HSE06-D3(BJ)//r²SCAN+rVV10 run on amorphous SiO2 surface with an OH density of 4.1 nm⁻², tris(cyclopentadienyl)lanthanum adsorbed on a full inhibitor layer of (dimethylamino)trimethylsilane (bound by SiMe3(NMe2) + H* → SiC3H9* + C2H7N; 2.8 per nm²), less one molecule per cell,, cell footprint 1.45 nm² (remark: not checked against measurements; one patch of a glass that a learned potential made; the slab has a lower form) finished: E_ads of the molecule (negative = bound) = -1.04 eV